DFT results

| Crystal | Symmetry | Method | Remark | Energy relative to the composition-weighted average of ZrCoSi and ZrRuSi in their Cmcm forms [meV atom⁻¹] |
|---|---|---|---|---|
| Ru3CoZr4Si4 | P-1 | hybrid DFT (HSE06) | doubtful: it includes the strain energy of another functional's geometry | -5.017 |